Calculated properties

* amorphous In-Ga-Zn oxide (In:Ga:Zn = 1:3:2), O atom (neighbours Zn at 1.89 Å (which has 4 O), Zn at 1.98 Å (4 O), In at 2.04 Å (5 O)), defect-free, quenched sample 8, 1 eV broadening, energy scale calibrated to ZnO's measured peak: LAK with a full core hole on r²SCAN geometries (remark: such values missed their lab check; a learned potential made the glass) X-ray absorption onset E_onset at the O K edge (0.25 Mb criterion) 531.13 eV, centroid energy of the O K-edge absorption spectrum between 528 and 548 eV 538.47 eV, 1st peak energy in O K-XANES (of 3 peaks) 533.2 eV, O K-edge XAS peak position (peak 2 of 3) 537.2 eV, O K-edge XANES peak position (peak 3 of 3) 540.5 eV
* amorphous 3:1:1 indium-gallium-zinc oxide, O atom (neighbours Ga at 1.89 Å (which has 4 O), Zn at 2.03 Å (4 O), In at 2.23 Å (5 O), In at 2.39 Å (6 O)), defect-free, melt-quenched sample 5, broadened by 1 eV, energy scale aligned to the experimental peak of ZnO: LAK with a full core hole on r²SCAN geometries (remark: such values missed their lab check; a learned potential made the glass) X-ray absorption onset E_onset at the O K edge (0.25 Mb criterion) 531.63 eV, centroid energy of the O K-edge absorption spectrum between 528 and 548 eV 538.37 eV, 1st peak energy in O K-XANES (of 4 peaks) 532.8 eV, O K-edge XAS peak position (peak 2 of 4) 534.0 eV, O K-edge XANES peak position (peak 3 of 4) 537.9 eV, O K-edge XAS peak position (4th of 4 peaks) 541.6 eV
* a-Ga-Zn-O (cation ratio Ga:Zn = 1:5), O atom (neighbours Zn at 1.93 Å (which has 4 O), Zn at 1.98 Å (4 O), Zn at 1.99 Å (3 O), Zn at 2.23 Å (4 O); 3.94 Å from the defect) at an O vacancy (charge +2; the missing O was bonded to 4 Zn; nearest metals Zn at 2.0 Å, Zn at 2.2 Å, Zn at 2.6 Å, Zn at 2.9 Å and Zn at 3.3 Å), 1 eV broadening, energies calibrated against the measured ZnO peak: LAK with a full core hole on r²SCAN geometries (remark: such values missed their lab check; a learned potential made the glass) X-ray absorption onset E_onset at the O K edge (0.25 Mb criterion) 531.56 eV, centroid energy of the O K-edge absorption spectrum between 528 and 548 eV 538.68 eV, 1st peak energy in O K-XANES (of 6 peaks) 532.8 eV, O K-edge XAS peak position (peak 2 of 6) 535.8 eV, O K-edge XANES peak position (peak 3 of 6) 538.3 eV, O K-edge XAS peak position (4th of 6 peaks) 541.3 eV
* a-In-Ga-O (cation ratio In:Ga = 2:1), O atom (neighbours Ga at 1.98 Å (which has 5 O), In at 2.14 Å (5 O), In at 2.18 Å (6 O), In at 2.27 Å (6 O)), defect-free, melt-quenched sample 8, broadened by 1 eV, energy scale aligned to the experimental peak of ZnO: r²SCAN with a full core hole (remark: such values missed their lab check; a learned potential made the glass) X-ray absorption onset E_onset at the O K edge (0.25 Mb criterion) 531.83 eV, centroid energy of the O K-edge absorption spectrum between 528 and 548 eV 538.60 eV, 1st peak energy in O K-XANES (of 3 peaks) 533.4 eV, O K-edge XAS peak position (peak 2 of 3) 537.5 eV, O K-edge XANES peak position (peak 3 of 3) 540.3 eV
* a-Ga-Zn-O (cation ratio Ga:Zn = 2:1), O atom (neighbours Ga at 1.78 Å (which has 4 O), Ga at 1.79 Å (4 O)), defect-free, melt-quenched sample 4, broadened by 1 eV, energy scale aligned to the experimental peak of ZnO: LAK with a full core hole on r²SCAN geometries (remark: such values missed their lab check; a learned potential made the glass) X-ray absorption onset E_onset at the O K edge (0.25 Mb criterion) 531.66 eV, centroid energy of the O K-edge absorption spectrum between 528 and 548 eV 538.54 eV, 1st peak energy in O K-XANES (of 4 peaks) 534.2 eV, O K-edge XAS peak position (peak 2 of 4) 537.0 eV, O K-edge XANES peak position (peak 3 of 4) 541.2 eV, O K-edge XAS peak position (4th of 4 peaks) 545.4 eV
* a-In-Ga-O (cation ratio In:Ga = 1:5), O atom (neighbours Ga at 1.78 Å (which has 4 O), Ga at 1.79 Å (4 O)), defect-free, melt-quenched sample 6, broadened by 1 eV, energy scale aligned to the experimental peak of ZnO: LAK with a full core hole on r²SCAN geometries (remark: such values missed their lab check; a learned potential made the glass) X-ray absorption onset E_onset at the O K edge (0.25 Mb criterion) 531.58 eV, centroid energy of the O K-edge absorption spectrum between 528 and 548 eV 538.28 eV, 1st peak energy in O K-XANES (of 3 peaks) 534.6 eV, O K-edge XAS peak position (peak 2 of 3) 537.7 eV, O K-edge XANES peak position (peak 3 of 3) 543.9 eV
* amorphous 10:1:1 indium-gallium-zinc oxide, O atom (neighbours Zn at 2.02 Å (which has 4 O), In at 2.05 Å (5 O), In at 2.12 Å (6 O)), defect-free, melt-quenched sample 6, broadened by 1 eV, energy scale aligned to the experimental peak of ZnO: r²SCAN with half a core hole (remark: such values missed their lab check; a learned potential made the glass) X-ray absorption onset E_onset at the O K edge (0.25 Mb criterion) 531.07 eV, centroid energy of the O K-edge absorption spectrum between 528 and 548 eV 538.43 eV, 1st peak energy in O K-XANES (of 2 peaks) 532.9 eV, O K-edge XAS peak position (peak 2 of 2) 536.8 eV
* amorphous In-Ga-Zn oxide (In:Ga:Zn = 1:2:1), O atom (neighbours Ga at 1.88 Å (which has 4 O), Zn at 1.98 Å (4 O), Zn at 2.04 Å (4 O), In at 2.48 Å (6 O)), defect-free, quenched sample 6, 1 eV broadening, energy scale calibrated to ZnO's measured peak: LAK with a full core hole on r²SCAN geometries (remark: such values missed their lab check; a learned potential made the glass) X-ray absorption onset E_onset at the O K edge (0.25 Mb criterion) 532.19 eV, centroid energy of the O K-edge absorption spectrum between 528 and 548 eV 538.19 eV, 1st peak energy in O K-XANES (of 2 peaks) 534.6 eV, O K-edge XAS peak position (peak 2 of 2) 539.0 eV
* a-In-Zn-O (cation ratio In:Zn = 2:1), O atom (neighbours Zn at 2.10 Å (which has 4 O), In at 2.13 Å (5 O), In at 2.15 Å (6 O), In at 2.21 Å (6 O)), defect-free, melt-quenched sample 2, broadened by 1 eV, energy scale aligned to the experimental peak of ZnO: LAK with a full core hole on r²SCAN geometries (remark: such values missed their lab check; a learned potential made the glass) X-ray absorption onset E_onset at the O K edge (0.25 Mb criterion) 531.46 eV, centroid energy of the O K-edge absorption spectrum between 528 and 548 eV 538.31 eV, 1st peak energy in O K-XANES (of 4 peaks) 533.5 eV, O K-edge XAS peak position (peak 2 of 4) 538.2 eV, O K-edge XANES peak position (peak 3 of 4) 540.5 eV, O K-edge XAS peak position (4th of 4 peaks) 545.9 eV
* a-In-Ga-O (cation ratio In:Ga = 3:1), O atom (of a hydroxyl; neighbours Ga at 1.94 Å (which has 4 O), In at 2.29 Å (5 O), In at 2.35 Å (6 O); H at 0.978 Å; 0.98 Å from the defect) at interstitial H (charge +1; as a hydroxyl; nearest metals Ga at 2.4 Å, In at 2.6 Å, In at 2.7 Å, In at 3.4 Å and In at 3.6 Å), 1 eV broadening, energies calibrated against the measured ZnO peak: LAK with a full core hole on r²SCAN geometries (remark: such values missed their lab check; a learned potential made the glass) X-ray absorption onset E_onset at the O K edge (0.25 Mb criterion) 534.20 eV, centroid energy of the O K-edge absorption spectrum between 528 and 548 eV 539.20 eV, 1st peak energy in O K-XANES (of 3 peaks) 536.2 eV, O K-edge XAS peak position (peak 2 of 3) 540.6 eV, O K-edge XANES peak position (peak 3 of 3) 543.6 eV
* amorphous In-Ga-Zn oxide (In:Ga:Zn = 1:1:2), O atom (neighbours Ga at 1.82 Å (which has 4 O), Ga at 1.86 Å (4 O), Zn at 1.98 Å (4 O)), defect-free, quenched sample 8, 1 eV broadening, energy scale calibrated to ZnO's measured peak: r²SCAN with a full core hole (remark: such values missed their lab check; a learned potential made the glass) X-ray absorption onset E_onset at the O K edge (0.25 Mb criterion) 532.78 eV, centroid energy of the O K-edge absorption spectrum between 528 and 548 eV 538.59 eV, O K-edge NEXAFS peak energy (sole peak) 535.4 eV
* amorphous 2:2:1 indium-gallium-zinc oxide, O atom (neighbours Zn at 1.91 Å (which has 4 O), Zn at 1.95 Å (5 O), In at 2.05 Å (5 O)), quench 5, defect-free, rearranged to lower energy, 1 eV broadening, energies calibrated to expt. ZnO peak: LAK with a full core hole on r²SCAN geometries (remark: such values missed their lab check; a learned potential made the glass) X-ray absorption onset E_onset at the O K edge (0.25 Mb criterion) 530.84 eV, centroid energy of the O K-edge absorption spectrum between 528 and 548 eV 538.35 eV, 1st peak energy in O K-XANES (of 4 peaks) 534.5 eV, O K-edge XAS peak position (peak 2 of 4) 536.4 eV, O K-edge XANES peak position (peak 3 of 4) 541.2 eV, O K-edge XAS peak position (4th of 4 peaks) 547.0 eV